NbZrPb2O6 (space group P4/mmm, No. 123)
functional: revTPSS
calculated band gap: 0.00 eV

Bi3AsO7 (space group P-1), -0.5% biaxial strain in the (001) plane
functional: SevenNet-l3i5 (machine-learned potential)
strain energy E_s: 0.319 meV/atom
mean biaxial stress (tension positive): -0.703 GPa

Co8Nb3Ti (space group P-4m2, No. 115)
functional: DFT-r2SCAN
electronic density of states near the Fermi level (within about 0.4 eV): 1.366 states/eV per atom

PtAs2 (space group Pa-3, No. 205)
functional: DFT-PBEsol
calculated band gap: 0.21 eV
lab value: band gap 0.5 eV (polycrystal, thermal gap, approximate, sintered sample, resistivity vs temperature)

MnNaF3 (space group Pm-3m, No. 221)
functional: DFT-PBE
remark: not the ground state; doubtful: the gap is so narrow that the bands may be inverted
harmonic average of the effective mass of holes over crystal directions: 1.211 m_0

ZnO (space group P42/mnm)
functional: DFT-PBEsol
calculated band gap: 0.72 eV
lab value: ZnO (P63mc): band gap 3.2 eV (300 K)

ZrSiH3 (space group Cmcm, No. 63)
functional: PET-OMat-S (machine-learned potential)
E_form: -0.23 eV atom⁻¹

AlLiPI (space group P6_3mc, No. 186), under biaxial strain of -2% in the (0001) plane
functional: DFT-PBEsol
lattice strain perpendicular to the (0001) planes: 0.716 %